Calculated properties

At the ωB97M-V/SMD//B3LYP-D4 with no outer waters level, [VF6]− in water (singlet with an octahedral ligand arrangement) shows an IAO charge on V of 1.79 e and an average intrinsic atomic orbital (IAO) charge per F ligand of -0.47 e.
At the ωB97M-V/SMD//B3LYP-D4 with no outer waters level, [VF5(H2O)] dissolved in water (singlet with an octahedral ligand arrangement) shows an IAO charge on V of 1.79 e, an average intrinsic atomic orbital (IAO) charge per F ligand of -0.40 e, an intrinsic atomic orbital (IAO) charge of the aqua ligand of 0.21 e and a partial charge on the most positive H atom from intrinsic atomic orbital analysis of 0.450 e.